With HSE06, we obtain for Na3HfNbSi3O12 (space group Cc) a calculated smallest valence-to-conduction band separation at the same k-point of 4.75 eV.